{"formula": "tetragonal Cs2 K1 Na1 Se2", "sg": "No. 99", "xc": "SevenNet-l3i5 (machine-learned potential)", "mean atomic volume [Å³ per atom]": 41}